Cs2AgSb [Cmcm] was studied in r2SCAN+rVV10, where its n(Cs 5p) per atom summed over filled states equals 6.0, its occupied Cs 5p band centre relative to the VBM equals -9.63 eV, its n(Ag 4d) per atom summed over filled states equals 9.9, its occupied Ag 4d band centre relative to the VBM equals -3.93 eV, its n(Sb 5s) per atom summed over filled states equals 1.7 and its occupied Sb 5s band centre relative to the VBM equals -8.03 eV.
Ca8Bi5Sb [I-4] was studied in r2SCAN+rVV10, where its n(Bi 6s) per atom summed over filled states equals 1.8, its mean energy of the filled bismuth 6s states measured from the Fermi level equals -9.98 eV, its n(Bi 6p) per atom summed over filled states equals 4.7, its mean energy of the filled bismuth 6p states measured from the Fermi level equals -1.35 eV, its n(Sb 5s) per atom summed over filled states equals 1.8 and its mean energy of the filled antimony 5s states measured from the Fermi level equals -8.38 eV.
Within r²SCAN, Ni6Rh5Cu [Cmmm] is found to have a n(Ni 3d) per atom summed over filled states of 8.7, a mean energy of the filled nickel 3d states measured from the Fermi level of -2.25 eV, a n(Rh 4d) per atom summed over filled states of 8.3, a mean energy of the filled rhodium 4d states measured from the Fermi level of -3.01 eV, a n(Cu 3d) per atom summed over filled states of 9.7 and a mean energy of the filled copper 3d states measured from the Fermi level of -2.80 eV.
Nb4AuAl [Cmmm] was studied in r²SCAN, where its n(Nb 4d) per atom summed over filled states equals 4.3, its mean energy of the filled niobium 4d states measured from the Fermi level equals -1.98 eV, its n(Au 5d) per atom summed over filled states equals 9.5, its mean energy of the filled gold 5d states measured from the Fermi level equals -5.69 eV, its n(Al 3p) per atom summed over filled states equals 2.4 and its mean energy of the filled aluminum 3p states measured from the Fermi level equals -3.30 eV.
V2OF5 [P1] was studied in r2SCAN+U, where its n(V 3d) per atom summed over filled states equals 2.9, its occupied V 3d band centre relative to the VBM equals -3.17 eV, its n(O 2p) per atom summed over filled states equals 4.6, its occupied O 2p band centre relative to the VBM equals -3.88 eV, its n(F 2p) per atom summed over filled states equals 5.6 and its occupied F 2p band centre relative to the VBM equals -5.01 eV.
BaCo4InO7 [P1] was studied in r2SCAN+U, where its n(Ba 5p) per atom summed over filled states equals 5.9, its occupied Ba 5p band centre relative to the VBM equals -12.09 eV, its n(Co 3d) per atom summed over filled states equals 7.1, its occupied Co 3d band centre relative to the VBM equals -3.32 eV, its n(In 5s) per atom summed over filled states equals 0.5 and its occupied In 5s band centre relative to the VBM equals -5.95 eV.
Within r²SCAN, PrTl3 [Pm-3m] is found to have a n(Pr 5d) per atom summed over filled states of 2.3, a mean energy of the filled praseodymium 5d states measured from the Fermi level of -1.94 eV, a n(Tl 6s) per atom summed over filled states of 1.4, a mean energy of the filled thallium 6s states measured from the Fermi level of -6.20 eV, a n(Tl 6p) per atom summed over filled states of 1.7 and a mean energy of the filled thallium 6p states measured from the Fermi level of -2.49 eV.
FrNpTe2 [P63/mmc] was studied in r2SCAN+rVV10, where its n(Np 6d) per atom summed over filled states equals 1.9, its n(Np 5f) per atom summed over filled states equals 4.2, its occupied Np 5f band centre relative to the VBM equals -0.84 eV, its n(Te 5s) per atom summed over filled states equals 1.7, its occupied Te 5s band centre relative to the VBM equals -10.80 eV and its n(Te 5p) per atom summed over filled states equals 4.7.
Within r²SCAN, Ca2Zn7F18 [P-1] is found to have a n(Zn 3d) per atom summed over filled states of 10, an occupied Zn 3d band centre relative to the VBM of -2.86 eV, a n(F 2p) per atom summed over filled states of 5.8 and an occupied F 2p band centre relative to the VBM of -2.55 eV.
Within r2SCAN+rVV10, La6IrI10 [P-1] is found to have a n(I 5p) per atom summed over filled states of 5.3 and an occupied I 5p band centre relative to the VBM of -4.18 eV.
ilmenite-type MnGeO3 [R-3] was studied in r2SCAN+U, where its n(O 2p) per atom summed over filled states equals 5.1 and its occupied O 2p band centre relative to the VBM equals -3.82 eV.
Within r²SCAN, TlSr2RuO6 [C2/m] is found to have a n(O 2p) per atom summed over filled states of 5.0 and an occupied O 2p band centre relative to the VBM of -2.52 eV.
Li5SbO4 [P21/m] was studied in r²SCAN, where its n(Sb 5s) per atom summed over filled states equals 1.3, its occupied Sb 5s band centre relative to the VBM equals -6.88 eV, its n(Sb 5p) per atom summed over filled states equals 1.8, its occupied Sb 5p band centre relative to the VBM equals -3.84 eV, its n(O 2p) per atom summed over filled states equals 5.3 and its occupied O 2p band centre relative to the VBM equals -2.51 eV.
Within r²SCAN, Ba3Ga2Si3 [Cmcm] is found to have a n(Si 3p) per atom summed over filled states of 3.4 and a mean energy of the filled silicon 3p states measured from the Fermi level of -2.26 eV.
RbMgInF6 [Imma] was studied in r²SCAN, where its n(Rb 4p) per atom summed over filled states equals 6.0, its occupied Rb 4p band centre relative to the VBM equals -7.49 eV, its n(In 5s) per atom summed over filled states equals 0.4, its occupied In 5s band centre relative to the VBM equals -4.45 eV, its n(In 5p) per atom summed over filled states equals 0.5 and its occupied In 5p band centre relative to the VBM equals -2.72 eV.
Within r2SCAN+U, ZnFe2AsO4 [C2/c] is found to have a n(Zn 3d) per atom summed over filled states of 9.9, a mean energy of the filled zinc 3d states measured from the Fermi level of -7.98 eV, a n(Fe 3d) per atom summed over filled states of 6.2, a mean energy of the filled iron 3d states measured from the Fermi level of -4.66 eV, a n(As 4s) per atom summed over filled states of 1.8 and a mean energy of the filled arsenic 4s states measured from the Fermi level of -9.69 eV.